Formula; Method; Remark; Work of separation per unit area [J/m2]
InNbO₄(010) (P2/c) covered by NiAs(10-10) (P6₃/mmc); r²SCAN+rVV10; this method failed a lab check: work of separation; 0.57
InSe(0001) (R3m) covered by In(110) (I4/mmm); r²SCAN+rVV10; this method failed a lab check: work of separation; 0.31